Calculated properties

compound & system & theory & remark & ΔE$_{des}$ [eV] \\
\hline
otherwise clean InAs(001)-β2(2×4) & reaction CH3* → CH3(g) (desorption of a radical) at a surface As atom, a neighbouring As bears nothing, the dimer is a top one, 2.96 nm² cell & r²SCAN+rVV10 & not checked against measurements & 1.53 \\
otherwise H-covered 3C-SiC(001)-2×1 & reaction SiH3* → SiH3(g) (desorption of a radical) at a surface Si atom, a neighbouring Si bears H, 1.52 nm² cell & HSE06-D3(BJ)//r²SCAN+rVV10 & not checked against measurements & 3.30 \\
otherwise clean InSb(110) & reaction C2H5* → C2H5(g) (desorption of a radical) at a surface In atom, a neighbouring Sb bears nothing, 1.80 nm² cell & rev-vdW-DF2//r²SCAN+rVV10 & not checked against measurements & 1.06 \\
otherwise clean AlSb(110) & reaction Cl* → Cl(g) (desorption of a radical) at a surface Al atom, a neighbouring Sb bears nothing, 1.61 nm² cell & rev-vdW-DF2//r²SCAN+rVV10 & not checked against measurements & 3.34 \\